crystal  system  method  remark  result
TiN(001)/monoclinic HfO$_{2}$(010)/TiN(001) capacitor  O atom (bonded to 1 Si at 1.61 Å and 1 Hf at 2.00 Å with an angle of 141°; bonded to the added Si; 4.1 Å into the monoclinic HfO2(010) from the electrode's outer plane) at Si on Hf's site (3.1 Å into the monoclinic HfO2(010) from the electrode's outer plane) in a stack  PBEsol ΔSCF on r2SCAN geometries  atoms' shifts narrowly missed their lab check; one small model of the interface; the stack has a lower, rebuilt form; includes a wider rearrangement of the stack; the oxide's binding energies are probably too high  O 1s CEBE (zero at E$_{F}$, scale calibrated to one measured line) 531.99 eV
single aluminum adatom on silver (111) subjected to 1.5% in-plane biaxial compression  -  r2SCAN+rVV10  this method missed its lab check on metal adatoms  atomic adsorption energy with respect to the isolated atom (negative means binding) -2.603 eV
gas-phase ion-pair formation e⁻ + PdCl2(cod) → PdCl(cod)⁺ + Cl⁻ + e⁻  cod: 1,5-cyclooctadiene  r2SCAN-D4//ωB97X-D3(BJ)  not checked against measurements  thermochemical onset at 0 K 6.44 eV
AbC AbC-stacked parallel MgCl$_{2}$-on-SnS$_{2}$ heterobilayer  sites lettered from the bottom, anions in capitals, strained to a common lattice  r2SCAN+rVV10  not checked against measurements  van der Waals gap (distance between facing atomic planes) 3.146 angstrom; potential step ΔV (upper minus lower vacuum) 95.3 mV; rigid-layer shear mode frequency 18.5 cm⁻¹; rigid-layer LBM frequency 36.8 cm⁻¹; interlayer charge transfer (electrons moved from the lower to the upper layer) -2.53 ×10¹² cm⁻²
cyclo[CH(O)CHCHCHCHCH](ads) + O(ads) → cyclo[CCHCHCH(O)CHCH](ads) + OH(ads) on Ir(100)  -  harmonic transition-state theory on r2SCAN+rVV10//rev-vdW-DF2  the same calculation in rev-vdW-DF2 missed its lab check on barriers; the barrier may be too low, as DFT didn't follow the whole path; a lower minimum lies just before the saddle  log10 k$_{fwd}$ (s⁻¹ per site, unit coverages) at 200 °C -0.1; log10 k$_{fwd}$ (s⁻¹ per site, unit coverages) at 300 °C 2.2; log10 k$_{fwd}$ (s⁻¹ per site, unit coverages) at 400 °C 3.7
Sr/Zr co-doped zinc-blende AlN (12.5% Sr and 12.5% Zr, as fractions of cation sites)  stress-free, one quasi-random Al36Sr6Zr6N48 cell  r2SCAN  not checked against measurements  lattice constant a 4.588 angstrom
amorphous 4:1:1 indium-gallium-zinc oxide  Zn atom (bonded to 4 O; to 5 O without the defect; 2.51 Å from the defect) at an O vacancy (charge +2; the missing O was bonded to 3 In and 2 Zn; nearest metals In at 2.3 Å, Zn at 2.5 Å, In at 2.5 Å, Zn at 2.5 Å and In at 2.6 Å)  LAK on r2SCAN geometries  such values missed their lab check; a learned potential made the glass; includes a lasting rearrangement of the glass  ⁶⁷Zn C_Q 19.5 MHz
polar tetragonal (P4mm) PbTiO$_{3}$(001) slab between the (001) faces of two short-circuited copper electrodes  16 cation planes thick, ending in TiO2 below and PbO above, fcc Cu strained to fit the film, abrupt single-domain model, polarized toward the top interface  r2SCAN+rVV10  not checked against measurements; the electrode is strained by up to 8.7%; a band edge is near the Fermi level in r2SCAN+rVV10, so carriers may spill into the film  normal component of the electric field within the film (negative if directed against the polarisation) -2.4 MV/cm
tetragonal (P42/nmc) Hf0.5Zr0.5O2 with Ga on 3.12% of the cation sites, Sc on 3.12% of the cation sites and compensating vacancies on 1.56% of the O sites  stress-free, one quasi-random Hf15Zr15GaScO63 cell  HSE06  not checked against measurements; the tetragonal cell is distorted, and is tetragonal only on average  short lattice constant of the pseudocubic cell 5.067 angstrom; intermediate pseudocubic lattice constant 5.080 angstrom; longest pseudocubic lattice parameter 5.181 angstrom
diffusion of the interstitial C along the Σ11 (113)[1-10] symmetric tilt grain boundary in fluorite NiSi2  -  RPBE  not checked against measurements; some host atoms leave their sites in the lowest form  segregation energy relative to the same defect in bulk NiSi$_{2}$ (negative = favourable) -1.88 eV
ZnEt2 adsorbed on bare Nb(110)  coverage 0.81 per nm², intact  rev-vdW-DF2  at best metastable, as a reacted form is lower in r2SCAN+rVV10  minimum Zn-Nb distance between adsorbate Zn and surface Nb 2.73 angstrom
amorphous ZrO2 on amorphous Al2O3  Al atom (bonded to 4 O at 1.71 to 1.72 Å; 2.2 Å from the defect's centre; 1.5 Å into the amorphous Al2O3 from the interface) at an O vacancy (charge +2; 2.0 Å into the amorphous Al2O3 from the interface) in a stack  HSE06 ΔSCF  atoms' shifts narrowly missed their lab check; one small model of the interface; includes a wider rearrangement of the stack; the frozen core made Al's shifts 12% off in test molecules  Al 2p core-level shift relative to the same atom in the defect-free structure 0.24 eV
non-crystalline In-Zn oxide of metal composition In:Zn = 1:5  O atom (bonded to 1 In and 3 Zn; 2.54 Å from the defect) at an O vacancy holding one H (charge -1; as H on metal; the missing O was bonded to 1 In and 3 Zn; nearest metals Zn at 1.7 Å, Zn at 1.9 Å, In at 2.1 Å, Zn at 2.6 Å and Zn at 2.9 Å)  r2SCAN  such values missed their lab check; a learned potential made the glass; it may ionize in a larger cell; metals trap two of the electrons, and in HSE06 such forms are almost never as stable as charge +1  ¹⁷O NMR quadrupolar coupling parameter C_Q 2.40 MHz; EFG asymmetry parameter η 0.45
SiO$_{2}$ film on the Si(111) substrate  Si atom (bonded to 4 O at 1.61 to 1.63 Å; 3.4 Å from the defect's centre; 1.7 Å into the amorphous SiO2 from the interface) at interstitial H (charge -1; 2.4 Å into the amorphous SiO2 from the interface) in a stack  PBEsol ΔSCF on HSE06 geometries  atoms' shifts narrowly missed their lab check; one small model of the interface; a bond of the stack has broken; the frozen core made Si's shifts 12% too large in test molecules; includes this model's interface dipole  Si 2p core-level shift relative to the mean binding energy inside defect-free Si 2.79 eV; ΔE$_{init}$(Si 2p) relative to the mean binding energy inside the defect-free Si 0.93 eV; Si 2p final-state shift, referenced to the mean peak position in the interior of the pristine Si 1.86 eV
non-crystalline In-Zn oxide of metal composition In:Zn = 1:3  O atom (bonded to 3 In and 1 Zn at 2.05 to 2.23 Å), defect-free, quenched sample 6  HSE06 on r2SCAN geometries  such values missed their lab check; a learned potential made the glass  ¹⁷O NMR quadrupolar coupling parameter C_Q 3.77 MHz
gas-phase reaction Hf(N(CH3)2)3Cp + Si(NH2)4 → Hf(N(CH3)2)3(NH2) + Si(NH2)3(cyclo[CHCHCHCHCH])  second reactant: a molecular model of an amino group; surface modeled: silicon nitride  transition-state theory with Eckart tunneling on r2SCAN-D4//ωB97X-D3(BJ)  not checked against measurements; another of the model's groups binds in the highest saddle, which may lie too low  log10 of the high-pressure-limit rate constant (cm³ molecule⁻¹ s⁻¹) at 100 °C -28.4; log10 of the high-pressure-limit rate constant (cm³ molecule⁻¹ s⁻¹) at 200 °C -26.1; log10 of the high-pressure-limit rate constant (cm³ molecule⁻¹ s⁻¹) at 300 °C -24.6; log10 of the high-pressure-limit rate constant (cm³ molecule⁻¹ s⁻¹) at 400 °C -23.5